r²SCAN+rVV10 run on hydroxylated anatase TiO2(001) with 4.7 terminal OH/nm², reaction O-H* + Ti(OEt)4 → O-Ti(OEt)3* + EtOH (first ligand exchange), 1.28 nm² cell (remark: this method missed its lab check on barriers; no saddle was found; the barrier from the intact adsorbed state is unknown; the path is probably at a poor site) finished: activation barrier (from the start of the path) = 0.00 eV
HSE06 ΔSCF on r²SCAN+rVV10 geometries run on surface-hydroxylated m-HfO2(-111) (2.3 OH_t and 2.3 OH_br per nm²), C atom (bonded to 3 H and B, and to Hf of the surface) of intact adsorbed BMe3, coverage 0.76 per nm² (remark: not checked against measurements) finished: core-level C 1s binding-energy shift (relative to C bonded to 3 H and B in gaseous BMe3) = -1.74 eV
r²SCAN on HSE06 geometries run on monoclinic ZrO2, Sc_Zr–H_i complex, charge +1, spin 1/2, about C1 symmetry, nucleus: O with 3 Zr at 2.02 to 2.24 Å, 2.77 Å from the atom with the most spin (remark: a lower, rearranged state exists) finished: quadrupole coupling eQVzz/h of ¹⁷O = -0.98 MHz, net spin on the atom (in its Voronoi cell) = 0.064 electrons
r²SCAN run on α-quartz SiO2(0001) with 9.7 geminal silanols per nm² after 9.7 OH per nm² were exchanged for F, one impact of a neutral 50 eV Ar atom, incident along the normal, aimed at a point 0.1 Å from the highest Si atom, on a line that passes 0.91 Å from F 1.3 Å above the top and 0.10 Å from Si at the top, slab at 0 K, at the moment of the greatest force on the projectile (remark: not checked against measurements; one trajectory, not a mean) finished: potential energy (relative to the slab at rest and the projectile far away) = 14.89 eV
HSE06 ΔSCF on r²SCAN+rVV10 geometries run on clean Si0.5Ge0.5(100)-p(2×2) with buckled dimers, Cl atom (bonded to Si; Cl-Si 2.20 Å) of intact adsorbed Si2Cl6, coverage 0.82 per nm² (remark: not checked against measurements; one random arrangement of the alloy; at best metastable, as a reacted form is lower) finished: core-level Cl 2p3/2 binding-energy shift (relative to Cl bonded to Si in gaseous Si2Cl6) = -3.35 eV
RPBE//rev-vdW-DF2 run on surface step Co(CH2CHCH2)(CO)3* + O* → Co(CH2CHCH2)(CO)2* + CO2* on the (0001) face of cobalt (remark: a ligand is bound by another atom than usual; the saddle is only one stage's, and another may be higher; DFT didn't follow the whole path) finished: activation barrier from the separately adsorbed reactants = 1.43 eV
optB86b-vdW run on bilayer of boron phosphide on WSSe (S-W-Se from the bottom) sliding from AbA Ba to AbA Cb stacking, sites lettered from the bottom, anions in capitals, strained to a common lattice (remark: not checked against measurements; sensitive to the choice of valence shells) finished: interlayer binding energy (in AbA Cb stacking) = 24.56 meV/Å², sliding barrier (out of AbA Cb stacking) = 24.21 meV per unit cell, sliding barrier per area (out of AbA Cb stacking) = 2.694 meV/Å², sliding barrier (out of AbA Ba stacking) = 0.58 meV per unit cell, peak interlayer shear stress (out of AbA Cb stacking) = 509 MPa
GGA-PBEsol run on zircon (ZrSiO4), Pt_i, in the lowest form on its migration path (remark: a rival form or path lies close; not checked against measurements) finished: relaxation volume (charge 0) = 11.1 Å³
PBE0-D3(BJ)/SMD//B3LYP-D4 run on oxidation in aqueous solution of the Si-Si bond in Si(OH)2-Si on an edge of a ten-silicon-atom cage capped with H, mimicking a (100) face, by H2O2 together with HF, 3 further explicit waters, etchant at 1 mol/L, its parts already together, multistep oxidation (remark: this method missed its lab check; the change with temperature is unreliable) finished: log10 of the Eyring rate per bond in s⁻¹ (80 °C, 1 mol/L of preassociated etchant) = 0.5
r²SCAN on r²SCAN+rVV10 geometries run on Ge(100)-(2×1):H with H–Ge–Ge–H dimers, C atom (in C6H14N; bonded to H, N and 2 C; one of 2 alike) of the adsorbed product of the step Ge-H* + SiH3(NiPr2) → Ge-NiPr2* + SiH4, coverage 0.78 per nm² (remark: the product may have lower forms) finished: Bader charge of C (ground state) = 0.47 e, Bader charge of C (with the core hole, counting its charge) = -0.69 e, adsorbate's gain of Bader electrons with the core hole (which overstates the charge transfer) = 0.22, range of the initial-state C 1s shifts over the like atoms (highest less lowest) = 0.08 eV
r²SCAN+rVV10 run on ScF3(100) at its fivefold site, ligand transfer F* + Sn(acac)2 → acac* + SnF(acac), which hands acac to a top Sc atom (originally bonded to 5 F), 1.62 nm² cell (remark: not checked against measurements; the product has a lower form) finished: reaction energy (from the separated reactants to the separated products) = 0.18 eV, desorption energy of the gaseous product = 2.07 eV
a mean-field microkinetic model on rev-vdW-DF2 (worse than guessing on published processes) run on Ru deposition on an Ru(0001) substrate by thermal ALD with sequential exposures to Ru(CO)5 and then (CH3)3CNH2, doses: 10 Pa for 2 s then 100 Pa for 10 s, with 5 s purges (remark: this model missed its lab check; the model has no sink for the precursor's carbon, so any that stays limits growth; unlimited, CVD-like growth from an endless supply of gas, with solid C favoured; not yet steady) finished: net Ru growth per cycle (100 °C) = 2.6 atoms/nm²
r²SCAN run on amorphous In-Ga-Zn oxide (In:Ga:Zn = 3:1:2), O atom (bonded to 2 In and 1 Ga; 3.63 Å from the defect) at interstitial H (charge -1; as a hydroxyl; nearest metals In at 2.5 Å, In at 2.6 Å, Zn at 2.6 Å, Zn at 2.7 Å and Zn at 2.7 Å) (remark: not checked against measurements; a learned potential made the glass; metals trap two of the electrons, and in HSE06 such forms are almost never as stable as charge +1; includes a lasting rearrangement of the glass; without the cell's charged background, about 0.2 eV higher per unit of positive charge; with the core hole its sign may differ) finished: initial-state O 1s binding-energy shift (relative to its element's mean in the defect-free film) = -0.45 eV, initial-state O 1s binding-energy shift (relative to the same atom without the defect) = 0.21 eV
HSE run on hexagonal La2O3 (P-3m1), Co on La's site, charge +3, spin 5/2, about Cs symmetry, nucleus: O with 1 Co at 1.79 Å and 3 La at 2.65 to 3.21 Å, 1.79 Å from the atom with the most spin (remark: a lower, rearranged state exists) finished: net p spin on the atom (in its PAW sphere) = 0.390 electrons
r²SCAN run on layered hexagonal (held flat) GaN with Ca on 8.33% of the cation sites and Zr on 8.33% of the cation sites, clamped to the wurtzite phase's (0001) plane at -2% biaxial strain, one quasi-random Ga40Ca4Zr4N48 cell (remark: not checked against measurements) finished: energy relative to the wurtzite film = 514.1 meV per formula unit
PBEsol at r²SCAN's lattice run on MgO, Li_Mg–N_O complex, charge +3, Cs symmetry finished: mean distance from N to 2 O neighbours (for the defect's N) = 1.380 Å, mean distance from Li to 3 O neighbours (for the defect's Li) = 1.845 Å
rev-vdW-DF2 run on the reaction RhCl(CO)2* + Al* → Rh(CO)2* + AlCl* on Rh(100) (remark: this method puts whole depositions too far uphill) finished: reaction energy (each species adsorbed separately) = -0.57 eV
PBEsol on r²SCAN geometries run on an extra Zr atom in amorphous Ir45Ta55, relaxed from the largest voids, mean over sites (remark: not checked against measurements; a learned potential made the glass) finished: solution energy (against bulk Zr) = 0.16 eV, solution energy at the easiest hop's saddle (against bulk Zr) = 1.61 eV
RPBE run on F diffusion along the Σ5 (210)[001] symmetric tilt grain boundary in bcc Mo (remark: the same calculation in r2SCAN missed its lab check) finished: activation energy including any defect formation (along [001]) = 0.56 eV, activation energy including any defect formation (along [1-20]) = 1.80 eV, activation energy in the easiest direction minus the bulk's = -0.15 eV, activation energy in the easiest direction minus the bulk's, plus the segregation energy = -2.61 eV
DD-PBE0 on HSE06 geometries run on ordered Hf0.5Zr0.5O2 (Pc, No. 7), F_O–F_O complex, polar orthorhombic phase, Hf and Zr in alternate (001) planes, charge -1, spin 1/2, on the O site with 1 Hf and 2 Zr at a mean 2.11 Å and the O site with 1 Hf and 2 Zr at a mean 2.11 Å, about C1 symmetry, nucleus: Zr with 5 O at 2.17 to 2.80 Å and 2 F at 2.20 to 2.32 Å, with the most spin (remark: hardly checked against measurements for such a metal; this charge is never the stable one; the orbital term is left out, and may be large; the isotropic part lacks core polarization) finished: axial ⁹¹Zr hyperfine coupling b (A∥ = a + 2b) = -13.2 MHz
LAK on r²SCAN geometries run on amorphous oxide of In and Ga in the atomic ratio 2:1, O atom (bonded to 4 In at 2.12 to 2.27 Å), defect-free, quenched sample 8 (remark: such values missed their lab check; a learned potential made the glass) finished: quadrupole coupling C_Q of ¹⁷O = 3.51 MHz
r²SCAN+rVV10 run on hydroxylated bixbyite-phase In2O3(111) with 3.4 × 10¹⁴ bridging OH per cm², band of the rock of CH3 bonded to Si (mixed with the antisymmetric Si-C stretch of CH3 bonded to Si; the 3rd highest in wavenumber of 3 such; 2 modes per cell) at the reacting site after the step O-H* + SiMe3(NMe2) → O-SiMe3* + HNMe2, 1.8 nm² cell (remark: such values missed their lab check in r2SCAN+rVV10; noisy force constants; the product may have lower forms) finished: harmonic wavenumber of the band's lowest mode = 664 cm-1, harmonic wavenumber of the band's highest mode = 670 cm-1
r²SCAN ΔSCF on HSE06 geometries run on amorphous HfO2/amorphous In3GaZn2O8 heterostructure, In atom (bonded to 6 O at 2.16 to 2.36 Å; 1.7 Å from the defect's centre; 1.0 Å into the amorphous In3GaZn2O8 from the interface) at an O vacancy with added 2 H (charge +4; at the interface) in a stack (remark: atoms' shifts narrowly missed their lab check; one small model of the interface; includes a wider rearrangement of the stack; the passivant doesn't stay bonded at the defect) finished: core-level In 3d binding-energy shift (relative to the mean line inside the amorphous In3GaZn2O8 without the defect) = 1.28 eV
r²SCAN+rVV10//rev-vdW-DF2 run on solid Zn(C18H24N3)2 (C18H24N3 has SMILES CC(C)(C)c1cccc([N-]c2cccc(C(C)(C)C)n2)n1), molecular crystal, space group P21, 4 formula units per primitive cell (remark: the same calculation in rev-vdW-DF2 missed its lab check on differences between like compounds) finished: static sublimation energy (no vibrations) = 198.1 kJ/mol, sublimation enthalpy at 298 K (estimated as the static energy minus 2RT) = 193.1 kJ/mol
r²SCAN run on amorphous In-Ga-Zn oxide (In:Ga:Zn = 1:4:1), O atom (bonded to 1 In, 1 Ga and 1 Zn; 3.62 Å from the defect) at an O vacancy (charge 0; the missing O was bonded to 1 In, 1 Ga and 1 Zn; nearest metals Ga at 1.5 Å, In at 1.8 Å, Zn at 2.5 Å, Ga at 3.3 Å and Ga at 3.5 Å) (remark: not checked against measurements; a learned potential made the glass; with the core hole its sign may differ) finished: initial-state O 1s binding-energy shift (relative to its element's mean in the defect-free film) = -0.66 eV, initial-state O 1s binding-energy shift (relative to the same atom without the defect) = -0.40 eV
PBE0-D3(BJ)/SMD//B3LYP-D4 run on aqueous cleavage of the Si-O bond of Si(C(CH3)3)(CH3)2-OSiH3 (a cluster model of a silylated oxide or low-k film) by HF, 3 further explicit waters, etchant at 1 mol/L, direct path with no adduct (remark: this method missed its lab check) finished: Gibbs energy of the reactant complex relative to the separated reactants (25 °C) = 23.0 kJ/mol, Gibbs energy of the transition state relative to the separated reactants (Si-F forms, Si-O breaks and 4 H transfers, 25 °C) = 123.9 kJ/mol, Gibbs energy of the product complex relative to the separated reactants (25 °C) = 13.8 kJ/mol
HSE06 on r²SCAN geometries run on amorphous oxide of Ga and Zn in the atomic ratio 2:1, Ga atom (bonded to 4 O; 3.96 Å from the defect) at an O vacancy (charge 0; the missing O was bonded to 3 Ga; nearest metals Ga at 1.4 Å, Ga at 1.9 Å, Ga at 2.7 Å, Zn at 3.2 Å and Ga at 3.5 Å) (remark: such values missed their lab check; a learned potential made the glass) finished: quadrupole coupling C_Q of ⁷¹Ga = 14.6 MHz
r²SCAN on HSE06 geometries run on GaN, Co_Ga, charge +1, spin 5/2, about C3v symmetry, nucleus: Ga with 4 N at 1.93 to 1.99 Å, 3.19 Å from the atom with the most spin, mean of 3 alike (remark: the isotropic part lacks core polarization; in a test radical the isotropic part was over 25% off the all-electron value) finished: isotropic ⁶⁹Ga hyperfine coupling a = -5.67 MHz, axial ⁶⁹Ga hyperfine coupling b (A∥ = a + 2b) = 1.79 MHz
rev-vdW-DF2 run on Ir(111) (clean surface), ordered monolayer of the sulfonic acid C18H38O3S (R-SO3H → RSO3* + ½ H2, R = octadecyl), 4.49 molecules per nm², 2 per cell (remark: this kind of calculation missed its lab check) finished: monolayer thickness (from the uncoated surface's top atom to the molecules', not counting H) = 20.8 Å
HSE run on interstitial O atom in the vicinity of the a-HfO2/a-In2O3 interface, 1.1 Å into the amorphous In2O3 from interface 2, bonded to 2 In + 1 O at charge +2, bonded to 1 Hf + 3 In at charge -2, Fermi level at the VBM of amorphous In2O3, against O2 molecules (remark: one site in one model; its depth differs with its charge; not checked against measurements) finished: formation energy (charge +1) = 0.01 eV
HSE06 on r²SCAN geometries run on amorphous oxide of In and Zn in the atomic ratio 2:1, Zn atom (bonded to 4 O; 3.67 Å from the defect) at two interstitial H from a split H2 (charge 0; as one H on metal and a hydroxyl; the metals nearest to either H are Zn at 1.6 Å, Zn at 2.4 Å, In at 2.5 Å, Zn at 2.6 Å and In at 2.7 Å) (remark: such values missed their lab check; a learned potential made the glass; the sign means little, as η is near 1) finished: quadrupole coupling C_Q of ⁶⁷Zn = -20.5 MHz
PW6B95-D3(BJ)//ωB97X-D3(BJ) run on the reactant complex of the gas-phase reaction Si(CH3)2(N(CH3)2)2 + Si(NH2)(OSiH3)3 → Si(CH3)2(NH2)(N(CH3)2) + Si(OSiH3)3(N(CH3)2), singlet; second reactant: a molecular model of an amino group on oxide; surface modeled: silicon oxynitride (remark: not checked against measurements) finished: enthalpy at 298 K relative to the separated reactants = -29.4 kJ/mol